[r2SCAN+rVV10] a 6-atom Pt cluster on bare β-Si3N4(0001), lowest flat-lying form (remark: the surface is metastable, as it has a lower form; the flat form isn't level): shortest Pt-Pt bond length in the cluster = 2.52 Å, distance to the nearest surface N atom = 1.93 Å, net Bader charge of the cluster = -1.54 e, cluster-projected net spin moment, Hirshfeld scheme = 0.0 Bohr magnetons, metal–support adhesion energy of the whole cluster, with the free cluster held in its adsorbed shape (positive if bound) = 21.17 eV
[optB88-vdW//rev-vdW-DF2] CH3O on Cl-precovered Rh(111) (6.0 Cl/nm²), 1.01 nm² cell (remark: the same calculation in rev-vdW-DF2 missed its lab check on clean surfaces): E_form (ref. CH4(g), H2O(g), H2(g)) = 1.11 eV, ΔΔE_ads vs. clean surface (positive = weaker binding) = 0.35 eV